{"compound": "PdAuIn2(10-10) slab", "space_group": "P-3m1", "system": "14.5 Å thick", "method": "BEEF-vdW", "remark": "doubtful: it includes the strain energy of another functional's geometry", "surface energy [J/m2]": 0.7}